DFT results

## dissociation of InH(OH)₂ into In(OH)₂ and H in the gas phase
ωB97M-V//ωB97X-D3(BJ) results
remark: not checked against measurements
0 K bond dissociation energy: 2.93 eV

## 3C-SiC in F-43m, Wᵢ
HSE06 results
remark: a lower state may be missing; this method missed its lab check on levels
300 K emission peak width (FWHM) for capture of a CBM electron by the +2 charge state: 0.41 eV

## h-BN, V_B, at the measured lattice, charge -2, spin 1/2, about Cs symmetry, nucleus: N with 3 B at 1.43 to 1.47 Å, 2.47 Å from the atom with the most spin, mean of 2 alike
r2SCAN on HSE06 geometries results
remark: in a test radical the isotropic part was over 25% off the all-electron value
¹⁴N isotropic hyperfine coupling constant: 8.23 MHz
b(¹⁴N) in A∥ = a + 2b: 1.31 MHz

## D022 Al3V(112) with a flat, clean surface, primitive surface cell
r²SCAN results
relative change of the spacing between the first and second atomic layers on relaxation: 1.2 %

## TiSi in Pnma, free-standing (010) nanofilm (thickness 0.91 nm), conduction along [001] at 300 K, 5 atomic planes thick
PBEsol on rescaled r2SCAN geometries results
remark: not checked against measurements; very sensitive to the Fermi level
ballistic Landauer conductance per unit width at μ − EF = -0.2 eV: 3.44 G₀/nm
ballistic Landauer conductance per unit width at μ − EF = -0.1 eV: 2.97 G₀/nm
ballistic Landauer conductance per unit width at μ − EF = +0.1 eV: 4.83 G₀/nm
ballistic Landauer conductance per unit width at μ − EF = +0.2 eV: 6.39 G₀/nm

## orthorhombic perovskite SrNbO₃, geometry optimized at the r²SCAN level, axis convention a < c < b
r2SCAN+SOC results
Sharvin conductance per unit area through the (001) plane: 0.508 ×10¹⁵ S/m²
Sharvin conductance per unit area through the (100) plane: 0.512 ×10¹⁵ S/m²
Sharvin conductance per unit area through the (010) plane: 0.443 ×10¹⁵ S/m²
Sharvin conductance per unit area through the (110) plane: 0.530 ×10¹⁵ S/m²
Sharvin conductance per unit area through the (101) plane: 0.450 ×10¹⁵ S/m²
Sharvin conductance per unit area through the (011) plane: 0.527 ×10¹⁵ S/m²

## Ta₂Si in I4/mcm, grain-boundary-free, perfectly rough surfaces (p = 0), orientationally averaged
RPBE + a Boltzmann size-effect model results
remark: not checked against measurements; its bulk resistivity comes from a calculation that missed its lab check
resistivity of a 5 nm wide square wire at 295 K: 75.1 μΩ cm
resistivity of a 10 nm wide square wire at 295 K: 57.3 μΩ cm
resistivity of a 20 nm wide square wire at 295 K: 48.5 μΩ cm
resistivity of a 50 nm wide square wire at 295 K: 43.6 μΩ cm

## gaseous CF3⁺, singlet, cation of: trifluoromethyl radical
ωB97X-D3(BJ) results
harmonic frequency 1 of 6 (lowest to highest): 590 cm-1
harmonic frequency 2 of 6 (lowest to highest): 590 cm-1
harmonic frequency 3 of 6 (lowest to highest): 806 cm-1
harmonic frequency 4 of 6 (lowest to highest): 1064 cm-1
harmonic frequency 5 of 6 (lowest to highest): 1691 cm-1
harmonic frequency 6 of 6 (lowest to highest): 1692 cm-1

## reaction cyclo[C(CH2CH3)CH2CH2CHCH]* → EtCpH* + H* on Al/Ir-terminated IrAl(110), EtCpH: 1-ethylcyclopentadiene
rev-vdW-DF2 results
remark: the barrier may be too low, as DFT didn't follow the whole path
C–H distance in the transition state, breaking bond: 1.54 Å
magnitude of the imaginary frequency at the transition state in the rigid-slab approximation: 497 cm-1
net Bader charge of the adsorbate at the transition state: -0.42 e
ΔZPE‡ (forward): -0.13 eV

## pristine W(100), one impact of a neutral 25 eV He atom, normal incidence, impact parameters 1.08 Å to top-layer W and 1.44 Å to W at depth 1.5 Å, slab at 0 K, depth measured from the topmost host atom, positive inward
r2SCAN molecular dynamics results
remark: one trajectory, not a mean
net potential-energy increase ΔEp after 12.4 fs: 6.42 eV
net potential-energy increase ΔEp after 15.1 fs: 15.68 eV
net potential-energy increase ΔEp after 19.1 fs: 17.62 eV
net potential-energy increase ΔEp after 20.6 fs: 9.25 eV
net potential-energy increase ΔEp after 28.7 fs: 10.41 eV
net potential-energy increase ΔEp after 33.5 fs: 1.61 eV

## electron-attachment-induced cleavage of vapor-phase IrO₂Cl into neutral IrOCl and the atomic oxygen anion
B2GP-PLYP-D3(BJ)//ωB97X-D3(BJ) results
remark: not checked against measurements
0 K thermochemical limit for the reaction: 3.68 eV

## bare monoclinic HfO2(-111), surface Hf atom (bonded to 5 O, and to 2 F of the adsorbate; 0.4 Å below the adsorbate-free surface's top heavy atom) beside reacted XeF2 (split into Xe (on Hf) and 2 × F (on Hf)), coverage 0.76 per nm²
r2SCAN+rVV10 results
remark: other products may be lower
smallest bonded Hf–O distance: 1.99 Å
largest bond length d(Hf–O): 2.51 Å
shortest Hf–F bond length to the adsorbate: 1.90 Å
largest Hf(surface)–F(adsorbate) bond distance: 2.37 Å